PBE gives tetragonal ordered NiS0.5Se0.5 (P4mm) a density of states within about 0.2 eV of the Fermi level of 1.144 states/eV per atom and a mean Fermi velocity of 3.165 10⁵ m/s. LDA gives fluorite-type CoSi2 (Fm-3m) a density of states within about 0.2 eV of the Fermi level of 0.333 states/eV per atom and a mean Fermi velocity of 7.622 10⁵ m/s. LDA gives tetragonal MnNiAl2 (P4/mmm) a density of states within about 0.2 eV of the Fermi level of 0.475 states/eV per atom, a mean Fermi velocity of 4.227 10⁵ m/s, a spin polarisation near the Fermi level of -32.51 % and a largest spin moment on one atom of 1.856 μB. r2SCAN gives orthorhombic Mn2PtNi (Pmmm) (under biaxial strain of +0.5% in the (001) plane) (remark: doubtful) a density of states within about 0.2 eV of the Fermi level of 1.289 states/eV per atom and a mean Fermi velocity of 2.189 10⁵ m/s.